α-cristobalite SiO2(101) surface with 4.9 single silanol groups per nm², band of the Si-O stretch of OH bonded to Si (mixed with the symmetric N-C stretch of CH3 bonded to N; the higher in wavenumber of 2 such; 2 modes per cell) at the reacting site after the step O-H* + Mo(NMe2)4 → O-Mo(NMe2)3* + HNMe2, simulation cell of 1.6 nm² by DFT (PBEsol) (remark: not checked against measurements; the product may have lower forms) => absolute IR intensity A per cell (E-field perpendicular to the surface) 120 km/mol